Computed values

| compound | symmetry | case | functional | remark | result |
|---|---|---|---|---|---|
| tetragonal stannous oxide | - | interstitial Br (Br_i) diffusion, q = -1 | HSE06 hybrid DFT | The lowest form's or the saddle's largest moves, in the smaller cell and then in HSE06, add up to over 0.8 Å, so HSE06's value is less sure | energy barrier for migration within the (0 0 1) plane 0.24 eV |
| CaFeOSe | #36 | (1 1 0) surface plane, top layer CaSe, then CaSe, from the bulk band edges | r2SCAN meta-GGA | - | CBM depth below vacuum 2.49 eV |
| ordered Hf0.5Zr0.5O2 | #7 | W–La complex (W_Hf–La_Zr), an ordered alloy | HSE06 hybrid DFT | La_Zr–W_Hf(-7) may not be converged; some electrons of La_Zr–W_Hf(-7) may be the host's own; the host may rearrange around La_Zr–W_Hf(-7); some electrons of W_Hf(-6) may be the host's own; W_Hf(-6) may not be converged; the host may rearrange around W_Hf(-6) | complex binding energy for La_Zr^- + W_Hf^6- ⇌ (La_Zr-W_Hf)^7- (energy cost of separating the pair) -0.25 eV |
| ZnAl2GeN4 | #121 | H at an interstitial site | r²SCAN with HSE06 band edges | - | trap level Et − Ev (+/−) 3.14 eV; trap depth Ec − Et (+/−) 1.09 eV |